| Compound | Symmetry | observed | Method | Remark | Result |
|---|---|---|---|---|---|
| PuRbCs2F6 | Fm-3m | - | r2SCAN | - | calculated minimum vertical gap between the valence and conduction bands 1.46 eV; calculated energy gap including spin-orbit interaction 1.05 eV |
| Na2OHCl | P21/m | - | r2SCAN | - | calculated minimum vertical gap between the valence and conduction bands 4.69 eV |
| K5RbH6 | C2/m | - | HSE06 | - | calculated minimum vertical gap between the valence and conduction bands 4.36 eV; calculated energy gap including spin-orbit interaction 4.36 eV |
| Li3Fe2P2O8F2 | P-1 | - | HSE06 | - | calculated minimum vertical gap between the valence and conduction bands 1.27 eV |
| NbAmNaKO5 | P4/nmm | - | HSE06 | - | calculated minimum vertical gap between the valence and conduction bands 3.72 eV |
| chromic phosphate | Pnma | - | HSE06 | - | calculated minimum vertical gap between the valence and conduction bands 4.06 eV |
| La2SrP2N6 | P-1 | - | r2SCAN | - | calculated minimum vertical gap between the valence and conduction bands 2.16 eV |
| Sn2NpCl8 | C2/m | - | HSE06 | - | calculated minimum vertical gap between the valence and conduction bands 2.62 eV |
| Ga2AgNaCl8 | P-3 | - | HSE06 | - | calculated minimum vertical gap between the valence and conduction bands 4.57 eV; calculated energy gap including spin-orbit interaction 4.47 eV |
| Pb5As3O9Cl | P63/m | - | HSE06 | - | calculated minimum vertical gap between the valence and conduction bands 3.78 eV; calculated energy gap including spin-orbit interaction 3.40 eV; calculated lowest direct energy gap with spin–orbit effects 3.54 eV |
| YCsSe2 | P63/mmc | - | r2SCAN+rVV10 | - | calculated minimum vertical gap between the valence and conduction bands 2.92 eV |
| GaBa5LiN3F5 | Pnma | - | HSE06 | - | calculated minimum vertical gap between the valence and conduction bands 2.29 eV; calculated energy gap including spin-orbit interaction 2.29 eV |
| CrLi4O5 | C2/c | - | HSE06 | - | calculated minimum vertical gap between the valence and conduction bands 2.63 eV; calculated energy gap including spin-orbit interaction 2.56 eV |
| GaNa3H6 | Cmc21 | - | HSE06 | - | calculated minimum vertical gap between the valence and conduction bands 3.59 eV; calculated energy gap including spin-orbit interaction 3.52 eV |
| PmRhTeO6 | P-31c | - | HSE06 | 4f levels left out | calculated minimum vertical gap between the valence and conduction bands 4.15 eV; calculated energy gap including spin-orbit interaction 4.00 eV; calculated lowest direct energy gap with spin–orbit effects 4.12 eV |
| NaV3O6 | P-1 | - | HSE06 | - | calculated minimum vertical gap between the valence and conduction bands 1.70 eV |
| VRb3Te3Se | R3m | - | HSE06 | - | calculated minimum vertical gap between the valence and conduction bands 1.50 eV; calculated energy gap including spin-orbit interaction 1.39 eV; calculated lowest direct energy gap with spin–orbit effects 1.39 eV |
| ReEuCaH6 | F-43m | - | HSE06 | - | calculated minimum vertical gap between the valence and conduction bands 0.82 eV |
| SrSb2F10 | Cc | - | HSE06 | - | calculated minimum vertical gap between the valence and conduction bands 5.11 eV; calculated energy gap including spin-orbit interaction 4.88 eV; calculated lowest direct energy gap with spin–orbit effects 5.11 eV |
| Rb2ZrW3O12 | R-3m | - | HSE06 | - | calculated minimum vertical gap between the valence and conduction bands 4.02 eV; calculated energy gap including spin-orbit interaction 3.75 eV; calculated lowest direct energy gap with spin–orbit effects 4.00 eV |
| C14H14N4S2 | P21/c | - | HSE06 | - | calculated minimum vertical gap between the valence and conduction bands 2.76 eV; calculated energy gap including spin-orbit interaction 2.76 eV |
| SnSr2S5 | P21212 | SnSr2S5 (monoclinic): band gap 2.38 eV | r2SCAN | - | calculated minimum vertical gap between the valence and conduction bands 1.65 eV; calculated energy gap including spin-orbit interaction 1.65 eV |
| CrNaK2H6 | Fm-3m | - | HSE06 | - | calculated minimum vertical gap between the valence and conduction bands 4.84 eV |
| Cu2LiF5 | Cmcm | - | r2SCAN | - | calculated minimum vertical gap between the valence and conduction bands 1.45 eV |
| ZnNa2B6O11 | C2/c | - | HSE06 | - | calculated minimum vertical gap between the valence and conduction bands 6.76 eV; calculated energy gap including spin-orbit interaction 6.70 eV |
| AgScPo2 | P-3m1 | - | HSE06 | - | calculated minimum vertical gap between the valence and conduction bands 1.24 eV; calculated energy gap including spin-orbit interaction 0.00 eV |
| CuKRb2F6 | I4/m | - | HSE06 | - | calculated minimum vertical gap between the valence and conduction bands 4.38 eV |
| Ca2RbCs2F7 | I4/mmm | - | HSE06 | - | calculated minimum vertical gap between the valence and conduction bands 8.41 eV; calculated energy gap including spin-orbit interaction 8.29 eV |
| diantimony trioxide | C2/m | Sb2O3 (orthorhombic, Pccn): optical gap 3.3 eV; Sb2O3 (senarmontite, Fd-3m): band gap 4.2 eV | r2SCAN+rVV10 | - | calculated minimum vertical gap between the valence and conduction bands 3.33 eV; calculated energy gap including spin-orbit interaction 3.19 eV |
| GaCrV2O6 | R3 | - | HSE06 | - | calculated minimum vertical gap between the valence and conduction bands 2.63 eV |
| RbK2VF5 | Immm | - | HSE06 | - | calculated minimum vertical gap between the valence and conduction bands 2.86 eV |
| Ag4BrClF2 | Pmmn | - | r2SCAN | - | calculated minimum vertical gap between the valence and conduction bands 1.38 eV |